Compound  Functional  Remark  Defect formation energy at the boundary minus that of the same defect in bulk RuAl [eV]
diffusion of the pair of substitutional Cu and a vacancy on Ru sites along the Σ5 (310)[001] symmetric tilt grain boundary in CsCl-type RuAl  DFT-PBEsol  not checked against measurements; may depend on the cell's width  -0.87